Calculated properties

MACE-MPA-0 (machine-learned potential) run on cubic BAs, uniaxial strain ∥ [001]: +1.6% finished: energy relative to the unstrained cell = 1.655 meV/atom, uniaxial stress, positive in tension = 2.424 GPa